compound; system; functional; remark; vertical transition level relative to the valence band maximum of InP, q = -1 → 0 [eV]; Franck-Condon shift in the final state of the -1 → 0 charge transition [eV]; mass-weighted atomic displacement on charge capture or emission, ΔQ (0/-1) [amu^½ Å]
interstitial H near the interface of Al2O3 on In-terminated InP(001); 1.7 Å into the InP from interface 2, the lower cation-terminated (001) face of InP against Al2O3, bonded to 1 P at charge +1, bonded to 1 P at charge -1; HSE06; "one site in one model; a metastable level; its depth differs with its charge; this method missed its lab check; includes rebonding"; 0.51; 0.82; 11.0